optB88-vdW//PBE0-D3(BJ) run on gas-phase reaction Al(CH3CH(CH2)CH3)Cl2 → AlHCl2 + CH3C(CH2)CH3 (remark: the same calculation in ωB97M-V missed its lab check) finished: enthalpy of reaction at 298 K = 101.1 kJ/mol
r2SCAN+rVV10 run on amorphous SiOₓ with x = 1.5 (modelled as Si44O66), reaction Si-Si + HF → Si-F + H-Si of one molecule with one Si-Si bond, at one 2.42 Å bond picked for a low transition state, with the attacked Si bonded to 2 O and 2 Si, and the leaving Si to 2 O and 2 Si at angles of 101°, 105° and 125° to the bond (remark: this method missed its lab check on reaction energies; the glass is a bond-switching model) finished: change in Gibbs free energy on reaction at 1 bar per gaseous species and 25 °C = -1.39 eV, change in Gibbs free energy on reaction at 1 bar per gaseous species and 400 °C = -0.81 eV, change in Gibbs free energy on reaction at 1 bar per gaseous species and 900 °C = -0.05 eV
r2SCAN on r2SCAN+rVV10 geometries run on non-crystalline silicon oxycarbide containing 9 atom % C but no H (simulation cell Si42C10O64), one He atom, at one cell's bottleneck, in a ring of 9 Si and 9 O atoms, centred 2.43 Å from the nearest atom of the undisturbed glass, closest contact He to O 2.46 Å (remark: not checked against measurements; the glass is a bond-switching model) finished: permeation energy barrier ΔE_perm (top of the easiest pathway through the glass, with the free gas as zero) = 0.11 eV, energy barrier for diffusion along the easiest path through the glass (highest point minus lowest-energy site) = 0.10 eV
ωB97M-V//r2SCAN+rVV10 run on AlMe3 adsorbed on α-quartz SiO2(10-10) with 7.6 vicinal silanols per nm², coverage 0.76 per nm², intact (remark: the same calculation in r2SCAN+rVV10 missed its lab check; counts from the monomer, though the vapour can be largely dimers) finished: E_ad (negative values indicate attraction to the surface) = -1.12 eV
r2SCAN+rVV10 run on substrate-free HfO2 film 6 cation layers thick, cut parallel to the (100) plane of the monoclinic P21/c crystal, in-plane lattice relaxed, with areas as cut, bare (remark: not checked against measurements) finished: cation layer 1 effective coordination number (layers numbered from the surface, mean of top and bottom) = 5.3, cation layer 2 effective coordination number (layers numbered from the surface, mean of top and bottom) = 6.7, cation layer 3 effective coordination number (layers numbered from the surface, mean of top and bottom) = 6.8
r2SCAN+rVV10 run on a free-standing (001) film of 6 cation layers cut from polar orthorhombic (Pca21) Hf0.5Zr0.5O2, polar axis c, Hf and Zr in alternate planes, with 1 × (OH⁻ added on the positive face and H⁺ added on the negative face) per 26 Å² cell (remark: not checked against measurements) finished: percentage change from bulk in the separation of cation layers 1 and 2 (labelled from the positively polarised face) = -4.0 %, percentage change from bulk in the separation of cation layers 2 and 3 (labelled from the positively polarised face) = -0.5 %, percentage change from bulk in the separation of cation layers 3 and 4 (labelled from the positively polarised face) = -0.5 %, percentage change from bulk in the separation of cation layers 4 and 5 (labelled from the positively polarised face) = 0.4 %, percentage change from bulk in the separation of cation layers 5 and 6 (labelled from the positively polarised face) = -1.3 %
r2SCAN+rVV10 run on clean Si(001)-2×1, gain peak (mostly the symmetric Si-H stretch of SiH2 bonded to two Ge) in the infrared difference spectrum (after less before, reacting groups only, field normal to the surface, 20 cm-1 line width) of the step SiH2(g) → SiH2* (at neighbouring atoms of two dimers in one row (bare Ge and bare Ge)), 2.4 nm² cell (remark: not checked against measurements; this method's intensities are noisy on Si and Ge, and weak ones by twofold or more; the product may have lower forms) finished: ΔI_IR gained per cell (equal-height single line) = 34 km/mol
HISS run on W replacing Ga, plus added H, near the interface of an amorphous Al2O3 layer on amorphous InGaZnO4, 0.5 Å into the amorphous InGaZnO4 from interface 1 (remark: one site in one model; a metastable level in HSE06; the glass itself may hold the carrier; the passivant doesn't stay bonded at the defect; includes a wider rearrangement of the stack; the same calculation in HSE06 missed its lab check) finished: (+3/+2) charge transition level above the VBM of amorphous InGaZnO4 = 3.09 eV